formula & symmetry & system & experiment & functional & remark & result \\
\hline
SrLaTl2As3 & P21/m & - & - & r²SCAN+rVV10 & - & net moment 0.0 μB per atom \\
LiNi2Si & No. 225 & - & - & r²SCAN & - & density 6.13 g/cm³; energy above competing phases -47 meV/atom; cohesive energy 4.37 eV/atom; states at Fermi level 0.54 per eV per atom \\
Ba2Ni3P3H & No. 123 & - & - & r²SCAN & - & ratio of the middle to the lowest plasma frequency 16.3 \\
NaZr2CS2 & P-3m1 & - & - & r²SCAN & - & density 4.55 g/cm³; energy above competing phases 1 meV/atom; cohesive energy 5.88 eV/atom; states at Fermi level 0.19 per eV per atom \\
LaBiI2F & P-3m1 & - & - & r²SCAN & - & density 6.00 g/cm³; energy above competing phases 12 meV/atom; cohesive energy 4.07 eV/atom \\
TiMoSi & No. 189 & - & - & r²SCAN & - & energy of formation -0.6 eV per atom \\
Ba2InO3F & No. 129 & - & - & r²SCAN+rVV10 & - & net moment 0.0 μB per atom \\
skutterudite LaOs4P12 & - & element: La & - & PBEsol, harmonic & - & lowest optical phonon at Γ (negative if imaginary) by PBEsol 90 cm⁻¹; highest phonon at Γ without the LO shift by PBEsol 441 cm⁻¹; lowest phonon among the waves that double the cell (negative if imaginary) by PBEsol 78 cm⁻¹; most imaginary phonon (negative, or 0 if there is none) by PBEsol 0 cm⁻¹; top of the phonon spectrum by PBEsol 500 cm⁻¹; mean phonon frequency by PBEsol 281 cm⁻¹ \\
TiH2Se4 & No. 4 & - & - & r²SCAN+D4 & - & net moment 0.0 μB per atom \\
ScNiCu3Ag & No. 160 & - & - & PET-OMat, Reuss's bound at 300 K (on a structure that the potential relaxed and DFT didn't) & - & Reuss bulk modulus at 300 K by a learned potential 109 GPa \\
SrI2 & Pbcn & temperature: 300 & - & r²SCAN+rVV10 & - & lattice thermal conductivity in its best direction at 300 K by the Boltzmann equation in r2SCAN 0.41 W/(m K); lattice thermal conductivity in its worst direction at 300 K by the Boltzmann equation in r2SCAN 0.39 W/(m K); ratio of the best direction's lattice thermal conductivity to the worst's at 300 K by the Boltzmann equation in r2SCAN 1.04; mean lattice thermal conductivity with one isotope of each element at 300 K by the Boltzmann equation in r2SCAN 0.40 W/(m K); mean width of the phonons, as a share of their frequency, in r2SCAN with dispersion forces at 300 K 6.2 %; share of the lattice thermal conductivity that is tunnelling between modes in r2SCAN with dispersion forces at 300 K 32 % \\
PbGeS3 & No. 14 & - & band gap = 2.57 eV (monoclinic) & r²SCAN & - & computed least direct gap 2.35 eV \\
BaRhIrP2 & I-4m2 & - & - & r²SCAN & - & net moment 0.0 μB per atom \\
BiAlB2S6 & No. 1 & - & - & r²SCAN & - & electronic permittivity 5.13 \\
BaPb2Cl6 & P-62m & - & - & the Bethe-Salpeter equation (on r²SCAN's bands) & - & binding energy of the lowest singlet exciton by the Bethe-Salpeter equation 0.362 eV; height of the first bright exciton above the lowest singlet 0.000 meV; total oscillator strength of the first bright exciton 2.54 per nm³; best-polarised oscillator strength of the first bright exciton 7.6 per nm³; height of the lowest singlet exciton above the lowest triplet 193.9 meV \\
(NO2)H4F5 & No. 82 & - & - & BSE on r²SCAN & - & linear dichroism of the N K edge 23.183 Mb; depth of the N K edge's first peak under the conduction band by the Bethe-Salpeter equation 9.7 eV \\
ordered Rb0.5K0.5I & No. 225 & - & - & r²SCAN+rVV10 & - & volume 40 Å³ per atom \\
Ca2CdAs2 & Cmc21 & - & - & r²SCAN+rVV10 & without LO-TO splitting & top optical phonon 249 cm⁻¹ \\
PbAl2I2Br6 & No. 12 & - & - & r²SCAN, of the electrons alone, at long wavelengths & - & birefringence 0.188; refractive index 1.867 \\
LaZnSbO & No. 129 & - & - & HSE & - & computed band gap 0.6 eV \\
NaI2F & No. 187 & - & - & r²SCAN & - & electronic permittivity 3.66; lowest optical vibration at Γ 55 cm⁻¹; highest vibration at Γ, with the longitudinal shift 322 cm⁻¹; lowest polar vibration 55 cm⁻¹; static birefringence 3.62 \\
NaTi3N4 & No. 47 & - & - & r²SCAN & - & density 4.71 g/cm³; cohesive energy 5.78 eV/atom; states at Fermi level 0.183 per eV per atom \\
rock-salt GaN & Fm-3m & - & GaN (phase not stated): electron mass = 0.2 m_e (isotropic, conduction band minimum); GaN (wurtzite, P63mc): hole mass = 0.8 m_e & a calculation of effective masses (r²SCAN on HSE06's structure, without spin-orbit coupling) & - & mean hole mass in r2SCAN 0.63 mₑ; density-of-states mass of the electrons 0.54 mₑ; electron mass in the lightest direction 0.25 mₑ; electron mass in the heaviest direction 0.25 mₑ; electrons' distance to the next band at their edge 5.00 eV; density-of-states mass of the holes 5.78 mₑ \\
RbTlS & P3m1 & - & - & r²SCAN, of the electrons alone, at long wavelengths & - & birefringence 0.240 \\